DFT results

Sc2ZrO5 (space group Cmc21, orthorhombic) by r2SCAN -> volume 13.5 Å³/atom
Sc2AlN3 (space group Pnma, orthorhombic) by r2SCAN -> volume 13.4 Å³/atom